Q: What does r2SCAN+U give for interstitial H in layered LiCrO2 (R-3m)?
A: The single-atom hydrogen binding energy in the host is -2.19 eV, the relaxation volume Ω_rel of an interstitial hydrogen atom is 4.8 Å^3 and the total magnetic moment of the cell with one extra H atom relative to the pristine cell is 1 Bohr magnetons.

Q: What does r2SCAN+U give for Ni31GeO32 (Pm-3m, #221)?
A: The compression modulus is 208 GPa.

Q: What does HSE06 give for Ca15Mg6Sb4As2S12 (C2/m, #12)?
A: The calculated energy gap including spin-orbit interaction is 1.39 eV.

Task: estimate the r2SCAN+U result for ZnW2O6 (Pmn21, #31).
Answer: total magnetic moment per atom 0.00 μ_B/atom

Task: estimate the r2SCAN result for the (011) surface plane of Cd15PdTe15 (Pc, #7).
Answer: surface energy per unit area 0.34 J m-2

Q: What does r2SCAN+rVV10 give for rock-salt ScP?
A: The compression modulus is 105 GPa.

Task: estimate the r2SCAN+rVV10 result for Ag4Bi4O4S5 (I4/mmm, #139).
Answer: cell volume per atom 18.1 Å^3/atom

Task: estimate the PBEsol result for CsRaBiTeO6 (R-3m, #166).
Answer: density ρ 8.26 g/cm^3

Task: estimate the r2SCAN+rVV10 result for CuHg2GaTe4 (I-42m, #121).
Answer: modulus of rigidity (G) 18 GPa and elastic modulus (E) 49 GPa

Q: What does r2SCAN give for Ti2WC2N (P63/mmc)?
A: The total magnetic moment per atom is 0.00 μ_B/atom.

Q: What does r2SCAN give for the (001) surface plane of ZrAu (P4/mmm, #123)?
A: The surface energy per unit area is 1.12 J m-2.

Q: What does r2SCAN+U give for V2MoO8 (P21/m, #11)?
A: The heat of formation is -2.07 eV/atom.

Q: What does r2SCAN give for Mg2Cd3ZnO6 (C2/m, #12)?
A: The density ρ is 6.76 g/cm^3, the signed distance to the hull of all other phases (positive above) is 70 meV per atom and the atomization energy per atom is 3.91 eV/atom.

Task: estimate the r2SCAN result for NaSi (C2/c, #15).
Answer: total magnetic moment per atom 0.00 μ_B/atom

Q: What does r2SCAN give for NbMoCo2Si2 (Pmn21)?
A: The density ρ is 7.86 g/cm^3, the signed distance to the hull of all other phases (positive above) is 5 meV per atom, the atomization energy per atom is 5.69 eV/atom and the Fermi-level density of states is 0.50 per eV per atom.

Task: estimate the r2SCAN+rVV10 result for Ba4Hf3O9F2 (P4/nmm, #129).
Answer: density ρ 7.77 g/cm^3, signed distance to the hull of all other phases (positive above) 45 meV per atom and atomization energy per atom 6.90 eV/atom

Q: What does r2SCAN give for Y5Rh4Ge10 (P4/mbm, #127)?
A: The heat of formation is -0.86 eV/atom.

Q: What does r2SCAN give for the (101) surface plane of PtGe2O6 (P42/mnm, #136)?
A: The surface energy per unit area is 1.40 J m-2.

Task: estimate the HSE06 with spin-orbit coupling result for Cd3BeTe4 (I-42m, #121).
Answer: offset of the lowest direct bandgap above the fundamental bandgap (HSE06 hybrid functional with spin–orbit interaction) 0.00 eV and HSE06 band gap reduction due to spin-orbit coupling 0.30 eV

Q: What does r2SCAN give for Mn3Os2Si (Immm, #71)?
A: The total magnetic moment per atom is 0.01 μ_B/atom.

Task: estimate the r2SCAN result for GdAg24AlRh6F48 (P-1, #2).
Answer: modulus of rigidity (G) 10 GPa and elastic modulus (E) 29 GPa

Q: What does HSE06+D3 give for TlHoSe2 (R-3m, #166) (remark: 4f levels left out)?
A: The calculated energy gap is 1.56 eV.

Task: estimate the r2SCAN result for Na4Pt7Ga6 (Im-3m, #229).
Answer: modulus of rigidity (G) 47 GPa and elastic modulus (E) 123 GPa

Q: What does r2SCANh give for Sc2HfPb2N2 (P-3m1, #164)?
A: The heat of formation is -1.25 eV/atom.

Task: estimate the HSE06 result for NaSrTaSiO6 (F-43m).
Answer: calculated energy gap 4.92 eV

Task: estimate the r2SCAN result for ZnSiSe (Pmn21).
Answer: modulus of rigidity (G) 39 GPa and elastic modulus (E) 99 GPa

Task: estimate the r2SCAN result for the (112) surface plane of TiTcSi (Pnma, #62).
Answer: surface energy per unit area 2.24 J m-2

Q: What does r2SCAN give for Rh4CuZn5 (P4/m, #83) (slab: large)?
A: The meta-GGA (r2SCAN) adsorption energy for *H is -0.66 eV, the adsorption energy of CH3 calculated with the r²SCAN functional is 0.66 eV and the r2SCAN adsorption energy of H relative to that of CH3 is -1.31 eV.

Q: What does r2SCAN give for Ta4GaSiB4 (P2/c, #13)?
A: The heat of formation is -0.65 eV/atom.

Q: What does HSE06 give for CaYGaO4 (Pnma, #62)?
A: The cell volume per atom is 12.0 Å^3/atom.

Task: estimate the r2SCAN+rVV10 result for LiNbIrAl (F-43m).
Answer: heat of formation -0.72 eV/atom

Q: What does a learned potential, on slabs that it relaxed and DFT didn't give for ordered Sn0.5Ge8.5As (R3m, #160)?
A: The mean surface energy γ of the equilibrium morphology (slabs relaxed by ML force field, not by DFT) is 0.55 J m-2, the Wulff area fraction of the main facet family from slabs relaxed with a machine-learning potential but not with DFT is 68 %, the flatness of the Wulff polyhedron based on surface slabs relaxed only with a machine-learned force field is 4.02, the Wulff shape elongation (MLIP-relaxed slabs, no DFT relaxation) is 1 and the Wulff particle sphericity Ψ (surface slabs relaxed by a machine-learning force field, not DFT) is 0.67.